## intermetallic SrIrCuZn (R3m)
HSE12s results
D(E) averaged from about 0.4 eV below to about 0.4 eV above E_F: 0.347 states/eV per atom

## Mg2Zn2S3Se (P4/mmm)
r2SCAN results
D(E) averaged from about 0.4 eV below to about 0.4 eV above E_F: 0.114 states/eV per atom
VRH shear modulus G: 52.12 GPa
Young's modulus E in the Hill approximation: 129.4 GPa
elastic tensor component C11: 141.7 GPa
elastic tensor component C12: 50.35 GPa
elastic tensor component C13: 54.24 GPa

## Pd5Au2Cu (Pbam), neutral Pd vacancy (site 3 of 3), 32-atom cell
PBEsol results
D(E) averaged from about 0.4 eV below to about 0.4 eV above E_F: 1.110 states/eV per atom

## NbMo2Se4Te2, chromium at the molybdenum position (Cr_Mo) (next to 6 Se) in a sheet, on 1 of 6 sublattice sites
AM05 results
remark: doubtful: the cells may differ in a second way, such as a distortion that only some of them made, so their differences needn't come from the stated change
D(E) averaged from about 0.4 eV below to about 0.4 eV above E_F: 0.551 states/eV per atom

## MgTi2Ir2Co2Al (P-4m2)
r2SCAN results
D(E) averaged from about 0.4 eV below to about 0.4 eV above E_F: 0.312 states/eV per atom
spin polarisation in the vicinity of the Fermi level: 63.23 %
largest atomic spin magnetic moment: 1.116 μB

## Sc8As3Se4 (C2/m), sulfur at the selenium position (S_Se) (site 1 of 3), 25% S substitution
HSE12s results
D(E) averaged from about 0.4 eV below to about 0.4 eV above E_F: 0.365 states/eV per atom

## full-Heusler MnCo2Ge, nickel at the germanium position (Ni_Ge), on 1 of 8 sublattice sites
r2SCAN results
D(E) averaged from about 0.4 eV below to about 0.4 eV above E_F: 0.440 states/eV per atom
spin polarisation in the vicinity of the Fermi level: 35.49 %
total spin magnetic moment of the cell: 42 μB
largest atomic spin magnetic moment: 3.232 μB

## intermetallic CaZnIn (Pnma)
r2SCAN+SOC results
D(E) averaged from about 0.4 eV below to about 0.4 eV above E_F: 0.382 states/eV per atom

## yttrium aluminum nitride (Y3AlN) (Pm-3m)
optB88-vdW results
D(E) averaged from about 0.4 eV below to about 0.4 eV above E_F: 0.386 states/eV per atom

## titanium niobium tungsten nitride (TiNbWN3) (P3m1)
WC results
D(E) averaged from about 0.4 eV below to about 0.4 eV above E_F: 0.300 states/eV per atom

## SrAg2Al3 (P6/mmm), Cu substituting for Ag, 1 in 12
r2SCAN+SOC results
D(E) averaged from about 0.4 eV below to about 0.4 eV above E_F: 0.262 states/eV per atom

## In2Al2N3P (Pm), neutral In-on-P antisite, 32-atom cell
OFR2 results
D(E) averaged from about 0.4 eV below to about 0.4 eV above E_F: 0.068 states/eV per atom

## gold gallium antimonide (Au2Ga2Sb) (P6_3/mmc), neutral antimony antisite on the gold site (Sb_Au), periodic cell with 30 atoms
LDA (VWN) results
D(E) averaged from about 0.4 eV below to about 0.4 eV above E_F: 0.354 states/eV per atom

## ZrPt2S2Se4 (P3m1)
r2SCAN+rVV10 results
D(E) averaged from about 0.4 eV below to about 0.4 eV above E_F: 0.131 states/eV per atom

## BaLaAl2Ge2 (P-3m1), neutral Al vacancy, 54-atom cell
HISS results
remark: doubtful: the cells may differ in a second way, such as a distortion that only some of them made, so their differences needn't come from the stated change
D(E) averaged from about 0.4 eV below to about 0.4 eV above E_F: 0.350 states/eV per atom

## intermetallic PdAu (R-3m), copper at the gold position (Cu_Au), on 1 of 16 sublattice sites
PBEsol results
D(E) averaged from about 0.4 eV below to about 0.4 eV above E_F: 0.766 states/eV per atom